DFT results

According to HSE06 hybrid DFT, H_i near the a-HfO$_2$/a-SiO$_2$ interface (0.4 Å from interface 2 in a-SiO$_2$, bonded to 1 O for q = +1 and to 1 Si for q = -1) (remark: one site in one model; a metastable level; the H stays a proton, with its electrons on the stack's own atoms; not converged with the cell's size; its depth differs with its charge; this method missed its lab check) has a transition level above valence band of amorphous HfO2 (0/-1) of 2.29 eV, a transition level below conduction band of amorphous HfO2 (0/-1) of 3.26 eV, a transition level above valence band of amorphous SiO2 (0/-1) of 2.76 eV and a transition level below conduction band of amorphous SiO2 (0/-1) of 4.71 eV.